At the r2SCAN meta-GGA level, Zr<sub>5</sub>Si<sub>3</sub>/CdTe(001) shows an energy per unit interface area of 0.317 J/m². At the r2SCAN meta-GGA level, CoSi2 on GaSb(001) shows an energy per unit interface area of 1.53 J/m². According to r2SCAN meta-GGA, PtSi/CdTe(001) has an energy per unit interface area of 0.849 J/m². According to r2SCAN meta-GGA, La on CdZnTe2(110) has an energy per unit interface area of -3.42 J/m².